When Al-site Cd (Cd_Al) in BaCuZnAl (space group R3m, no. 160) (1 in 8) is calculated with r²SCAN, the density of states within about 0.4 eV of the Fermi level is 0.518 states/eV per atom.